{"compound": "WSSe", "space_group": "Cm", "system": "nanosheet, 1 layer thick", "method": "optB88-vdW", "ionization energy [eV]": 5.51}
{"compound": "SnSeS", "space_group": "Imma", "system": "(110) surface, 10.6 Å film", "method": "DFT-r2SCAN", "ionization energy [eV]": 6.05}